{"compound": "Sn2SSe", "space_group": "Pmc21, no. 26", "system": "free-standing 2D crystal, 2-layer", "method": "HSE06@PBE", "calculated energy band gap [eV]": 1.40}
{"compound": "WMoS3Se", "space_group": "Pm, no. 6", "method": "PBE+rVV10L", "calculated energy band gap [eV]": 0.75}